Formula & Space group & System & experimental value & Functional & Remark & Result \\
\hline
SrCuSF & P4/nmm & - & - & r2SCAN meta-GGA & - & highest longitudinal-optic (LO) polar mode frequency 400 cm-1 \\
Cu2BeSiSe4 & I-42m & - & - & r2SCAN meta-GGA & - & one-dimensional rms displacement of Cu atoms at 298 K 0.119 Å; one-dimensional rms displacement of Be atoms at 298 K 0.105 Å; one-dimensional rms displacement of Si atoms at 298 K 0.085 Å; one-dimensional rms displacement of Se atoms at 298 K 0.089 Å \\
calcium lanthanum titanium oxide (CaLa2TiO6) & P2_1/c & - & - & r2SCAN meta-GGA & - & max. phonon frequency 679 cm-1; mean phonon frequency 306 cm-1; Debye temperature θ_D from the average phonon frequency 587 K; largest gap in the phonon spectrum 18 cm-1; E_ZPE 56.9 meV atom⁻¹; gravimetric heat capacity at constant volume (298 K) 0.440 J/(g K) \\
In2GeTe4 & I-4 & - & - & r2SCAN+rVV10 & - & minimum In–Te interatomic distance 2.81 Å; minimum Ge–Te interatomic distance 2.91 Å \\
β-AuSe & - & holes in the valence band & - & HSE06 + spin-orbit coupling & - & peak thermoelectric power factor per relaxation time at 300 K for a thermopower magnitude of 100 μV/K or more 10 ×10¹⁰ W/(m K² s) \\
calcium chromium fluoride (CaCrF6) & R-3 & - & - & r2SCAN+U & - & mean onsite force constant of the calcium atoms 135 N/m; mean onsite force constant of the chromium atoms 611 N/m; mean onsite force constant of the fluorine atoms 130 N/m \\
lead zirconium titanium oxide (Pb2ZrTiO6) & P4mm & - & - & r2SCAN meta-GGA & signs depend on the cell's orientation & piezoelectric tensor component e15 6.52 C/m²; piezoelectric tensor component e31 0.94 C/m²; piezoelectric tensor component e33 3.19 C/m² \\
ceria (CeO2) & Fm-3m & - & linear thermal expansion coefficient = 13 10⁻⁶/K (approximate value) & r2SCAN meta-GGA & - & mean CLTE (100 K) 5.3 ×10⁻⁶ K⁻¹; mean CLTE (200 K) 9.2 ×10⁻⁶ K⁻¹; mean CLTE (300 K) 10.7 ×10⁻⁶ K⁻¹; mean CLTE (400 K) 11.3 ×10⁻⁶ K⁻¹; mean CLTE (500 K) 11.6 ×10⁻⁶ K⁻¹; mean CLTE (700 K) 11.9 ×10⁻⁶ K⁻¹ \\
Cu2MgSiTe4 & I-42m & holes in the valence band & - & r2SCAN + spin-orbit coupling & The undoped crystal's own electrons and holes change the coefficient by 10 μV/K or more up to 10¹⁸ per cm³ at 900 K, and the second set's often at heavier doping and lower temperature too. Those values hang on the gap, and on giving electrons and holes the same relaxation time. r2SCAN usually makes a gap too narrow. HSE06 gives these bands a gap of 1.37 eV & peak thermoelectric power factor per relaxation time at 600 K for a thermopower magnitude of 100 μV/K or more 20 ×10¹⁰ W/(m K² s) \\
radium magnesium chloride (Ra2MgCl6) & P2_1/c & at 300 K & - & r2SCAN+rVV10 & - & frequency at which the normalised accumulated lattice thermal conductivity reaches 50% 26 cm-1; frequency at which the normalised accumulated lattice thermal conductivity reaches 90% 169 cm-1 \\
calcium silver magnesium fluoride (CaAg2MgF6) & P2_1/c & - & - & r2SCAN meta-GGA & - & max. phonon frequency 524 cm-1; maximum ω_LO(Γ) 524 cm-1; mean phonon frequency 225 cm-1; Debye temperature θ_D from the average phonon frequency 432 K; largest gap in the phonon spectrum 16 cm-1; E_ZPE 41.9 meV atom⁻¹ \\
lutetium bismuth oxide (LuBiO4) & C2/c & at 300 K & - & r2SCAN meta-GGA & - & median phonon MFP for thermal transport 15 nm; median group speed of heat-conducting phonon modes 2.4 km/s; median lifetime of heat-carrying phonons 6.1 ps \\
barium copper indium germanide (BaCuIn2Ge) & I4mm & - & - & r2SCAN meta-GGA & - & ω_p 4.2 eV; Fermi-surface rms of the electron group velocity 0.75 ×10⁶ m/s; ω_log 12 meV; Allen–Dynes root-mean-square phonon frequency ω_2 13 meV; λ⟨ω²⟩ 61 meV²; energy below which phonons contribute 50% of the EPC constant λ 12 meV \\
samarium chromium sulfide (SmCrS3) & Pnma & at 300 K & - & r2SCAN meta-GGA & - & median velocity of phonons carrying heat along the best-conducting direction 2.0 km/s; median phonon lifetime (heat-carrying modes, κ_max direction) 6.3 ps \\
GaSiPS & P3m1 & - & - & r2SCAN+rVV10 and r2SCAN & - & highest thickness-shear piezoelectric coupling K² 0.2 %; largest thin-film piezoelectric coefficient e_31,f 0.04 C/m²; highest piezoelectric harvester figure of merit 0.02 GPa \\
zinc tin phosphide (ZnSnP2) & P-4m2 & - & - & r2SCAN meta-GGA & - & lattice vibrational free energy at 50 K 40 meV atom⁻¹; lattice vibrational free energy at 100 K 37 meV atom⁻¹; lattice vibrational free energy at 200 K 21 meV atom⁻¹; lattice vibrational free energy at 298 K -4 meV atom⁻¹; lattice vibrational free energy at 600 K -124 meV atom⁻¹; lattice vibrational free energy at 1000 K -341 meV atom⁻¹ \\